We ran hybrid DFT (HSE06) on a vacancy of In next to a vacancy of O in InGaZnO4 (space group P2/m) (with its cations ordered, in its lowest form at each charge) (remark: the supercell may bias an open shell's anisotropy; not checked against measurements) and found that its strain derivative of the formation energy in charge state 0 under tensile biaxial strain in the (001) plane is 59 meV/% and its ∂E_form/∂ε for [100] uniaxial loading with free lateral relaxation, tensile strain positive, charge 0 is 58 meV/%. We ran CCSD(T)//ωB97X-D3(BJ) on gaseous TiMeCl (name: chloro(methyl)titanium) (remark: not checked against measurements; spin-contaminated) and found that its vertical electron affinity EA_v is 0.91 eV. We ran HSE06 on r²SCAN geometries on a Zn atom (with a share of the trapped electrons; neighbours O at 1.96 and 2.05 Å; nearest metal Zn at 2.41 Å; 4.02 Å from the defect) at interstitial H (charge -1; as a hydroxyl; nearest metals Zn at 2.4 Å, Zn at 2.4 Å, Zn at 2.6 Å, Zn at 2.6 Å and Zn at 2.7 Å) in a-GaZnO (Ga:Zn = 1:5) (remark: such values missed their lab check; a learned potential made the glass; metals trap two of the electrons, and in HSE06 such forms are almost never as stable as charge +1; includes a lasting rearrangement of the glass; the sign means little, as η is near 1) and found that its ⁶⁷Zn C_Q is 39.9 MHz and its asymmetry η_Q of the quadrupole coupling tensor is 0.92. We ran DFT (r2SCAN) on an In atom (bonded to 6 O at 2.14 to 2.28 Å) in amorphous In-Ga-Zn oxide (In:Ga:Zn = 4:1:1) (defect-free, quenched sample 4) (remark: such values missed their lab check, which had only other elements; a learned potential made the glass; the sign means little, as η is near 1) and found that its ¹¹⁵In nuclear quadrupole coupling constant (C_Q) is -159 MHz and its asymmetry η_Q of the quadrupole coupling tensor is 0.95.